DFT results

With r2SCAN+rVV10, we obtain for a top Zr atom (originally bonded to 6 F; already out on the surface, 6.4 Å from its lattice site) carrying 1 NMe3 on m-ZrO₂(1̄11) fluorinated to 18.0 F per nm² (on a reconstructed surface, cell area 1.33 nm²) (remark: the surface has many rebuilt forms, and lower ones may exist; the surface is metastable, as it has a lower form) a q_Bader(Zr) of 2.82 e, an overall QTAIM (Bader) charge of the ligands of 0.17 e, a Zr atom outward displacement of -0.13 Å, a d_min(Zr–surface) of 2.07 Å and a number of remaining Zr–surface bonds of 3.
Calculations on the added Zr atom (originally bonded to 6 F) carrying 3 CH3COO (the surface has 3 F fewer) on β-ZrF₄(100) with one extra ZrF₄ unit (in-plane supercell area: 1.54 nm2) with r2SCAN+rVV10 (remark: crowded by its periodic images) yield a q_Bader(Zr) of 2.85 e, an overall QTAIM (Bader) charge of the ligands of -1.87 e, a Zr atom outward displacement of 0.19 Å, a d_min(Zr–surface) of 2.09 Å and a number of remaining Zr–surface bonds of 3.